Computed values

At the r2SCAN+D3(BJ) level, Ti4Nb4Rh (space group I4/mmm) shows a formation energy of -0.20 eV atom⁻¹. At the SevenNet-l3i5 (machine-learned potential) level, Zr3Rh2PdAlIn2 (space group Amm2) shows a formation energy of -0.74 eV atom⁻¹.